Tc5Si3 (I4/mcm)
functional: r2SCAN
spin polarisation of the current, negative for the minority spin: 0.0 %
lowest plasma frequency of any direction: 2.47 eV
highest plasma frequency of any direction: 3.67 eV
resistivity times mean free path: 14.5 10⁻¹⁶ Ω m²
resistivity times mean free path, along the best axis: 10.3 10⁻¹⁶ Ω m²
resistivity times mean free path, along the worst axis: 18.4 10⁻¹⁶ Ω m²

MgGaAlSe4 (No. 82)
functional: r2SCAN, of the electrons alone, at long wavelengths
birefringence: 0.048
refractive index: 2.339

Pd5InSe (P4/mmm)
functional: PBEsol
resistivity at 300 K of a square wire 8 nm wide: 38.0 μΩ cm

Zr2PTe (No. 194), spin-paired calculation
functional: r2SCAN
density: 6.40 g/cm³
cohesive energy: 5.34 eV/atom
states at Fermi level: 1.06 per eV per atom

sodium metathioantimonite (No. 9)
functional: r2SCAN+rVV10
energy of formation: -0.79 eV/atom

NaTlPtSe2 (Cmc21)
functional: HSE06
energy of formation: -0.70 eV/atom

La2Th2TlSb3 (P4/mmm)
functional: r2SCAN+rVV10
energy of formation: -1.06 eV/atom

RbBi2Br7 (No. 2)
functional: r2SCAN+rVV10
net moment: 0.00 μB/atom